| Crystal | Symmetry | Theory | Result |
|---|---|---|---|
| Pd5InTe | P4/mmm | r²SCAN | Pd 4d PDOS per atom integrated over occupied states 9.3; centroid of the occupied Pd 4d PDOS (EF = 0) -3.12 eV; In 5s PDOS per atom integrated over occupied states 1.2; centroid of the occupied In 5s PDOS (EF = 0) -6.37 eV; In 5p PDOS per atom integrated over occupied states 1.9; centroid of the occupied In 5p PDOS (EF = 0) -3.99 eV |
| CaPtCu | Imma, no. 74 | r²SCAN | Pt 5d PDOS per atom integrated over occupied states 9.3; centroid of the occupied Pt 5d PDOS (EF = 0) -3.36 eV; Cu 3d PDOS per atom integrated over occupied states 9.8; centroid of the occupied Cu 3d PDOS (EF = 0) -3.00 eV |
| Ca2Mg2As2O | I4/mmm, no. 139 | r²SCAN | As 4s PDOS per atom integrated over occupied states 1.8; occupied As 4s band center relative to the valence band maximum -9.75 eV; As 4p PDOS per atom integrated over occupied states 5.0; occupied As 4p band center relative to the valence band maximum -1.49 eV; O 2p PDOS per atom integrated over occupied states 5.5; occupied O 2p band center relative to the valence band maximum -4.40 eV |
| CuSiF6·4H2O | P2_1/c, no. 14 | r2SCAN+U+rVV10 | Cu 3d PDOS per atom integrated over occupied states 9.2; occupied Cu 3d band center relative to the valence band maximum -2.45 eV; H 1s PDOS per atom integrated over occupied states 0.3; occupied H 1s band center relative to the valence band maximum -6.83 eV; Si 3p PDOS per atom integrated over occupied states 0.6; occupied Si 3p band center relative to the valence band maximum -5.44 eV |